Calculated properties

DFT (r2SCAN) predicts that an In atom (bonded to 5 O at 2.06 to 2.22 Å) in amorphous InGaZnO4 (a-InGaZnO4) (non-defective cell, melt-quench realization 2) (remark: such values missed their lab check, which had only other elements; a learned potential made the glass) has a ¹¹⁵In NQCC (C_Q) of -164 MHz and an EFG asymmetry parameter η of 0.72.
transition-state theory on r2SCAN+rVV10 gives MoF6 adsorbed on a full inhibitor layer of trimethoxy(propyl)silane (bound by Si(nPr)(OMe)3 + H* → SiC5H13O2* + CH4O; 2.8 per nm²), less one molecule per cell, on a-SiO2 with a surface OH coverage of 4.1 per nm² (surface cell area 1.45 nm²) (remark: not checked against measurements; one patch of a glass that a learned potential made; the slab has a lower form; with estimated vibrations) an Arrhenius activation energy Ea,des for desorption of the intact molecule, T = 400 °C of 0.43 eV, a log10(ν_des / s⁻¹) for desorption of the intact molecule at 400 °C of 15.3, a base-10 logarithm of the rate constant for desorption of the intact molecule in s⁻¹ at 250 °C of 11.2, a base-10 logarithm of the rate constant for desorption of the intact molecule in s⁻¹ at 400 °C of 12.1 and a base-10 logarithm of the rate constant for desorption of the intact molecule in s⁻¹ at 550 °C of 12.7.
harmonic transition-state theory on r2SCAN+rVV10//rev-vdW-DF2 gives the reaction CH3Cl* → CH3* + Cl* on Ru(0001) (remark: the same calculation in rev-vdW-DF2 missed its lab check on barriers) a log10 of the rate constant of the forward reaction in s⁻¹ at 200 °C of 6.9, a log10 of the rate constant of the forward reaction in s⁻¹ at 300 °C of 7.9, a log10 of the rate constant of the forward reaction in s⁻¹ at 400 °C of 8.6, a log10 of the reverse rate constant in s⁻¹ at 300 °C, per site at unit coverages of -10.9 and a log10 of the reaction probability per incident gas molecule at 300 °C of -0.7.